PBE run on orthorhombic PtSi [Pnma], (001) surface, 6.0 Å film finished: surface energy γ = 1.39 J/m^2
LDA run on KCaCO3F [P-6m2], (11-20) surface, 10.3 Å film (remark: doubtful: it includes the strain energy of another functional's geometry) finished: surface energy γ = 0.62 J/m^2
HSE06 run on AlInO2 [P63/mmc, No. 194] finished: calculated E_gap (HOMO-LUMO) = 0.073 eV
PET-OMat-S (machine-learned potential) run on InAlPSb [Pm] finished: Hill shear modulus = 28.17 GPa, VRH Young's modulus = 71.70 GPa
PBEsol run on L12-ordered Pt3Ni, substitutional zinc on the platinum site (Zn_Pt), 8.33% Zn doping finished: electronic density of states near the Fermi level (within about 0.4 eV) = 1.382 states/eV per atom, electron spin polarization in an energy window around EF = -25.18 %, maximum atom-resolved spin moment = 0.616 μB
r2SCAN+D3(BJ)-ATM run on wurtzite-derived MgGeN2 finished: enthalpy of formation = -0.78 eV per atom
PBEsol run on MoWO6 [P4cc, No. 103], substitutional phosphorus on the oxygen site (P_O) (next to 1 W), sublattice concentration 1/24 (remark: doubtful: the moment doesn't fit the electron count, so bands are partly filled on this k-mesh) finished: total spin moment per cell = 1.445 μB, maximum atom-resolved spin moment = 0.614 μB
MACE-MPA-0 (machine-learned potential) run on AlGa2N2P [Cm, No. 8] finished: V/N = 14.1 Å^3/atom
r2SCAN run on (110)-oriented InSb-I surface, 13.8 Å thick film finished: ionisation energy = 4.74 eV [experimental value: ionisation energy = 4.77 eV (single crystal, (110) face, 300 K, p-type, 5e14 cm-3, photoelectric emission)]
PET-OMAD-S (machine-learned potential) run on CsK3Pd2Cl8 [Fmmm] finished: V/N = 30.5 Å^3/atom
PBE+D3(BJ) run on MoSeTe [R3m, No. 160], freestanding sheet, 1 layer thick (remark: doubtful) finished: electron affinity (EA) = 3.38 eV
PBEsol run on BiSi2NbO8 [I-4m2, No. 119] finished: enthalpy of formation = -2.34 eV per atom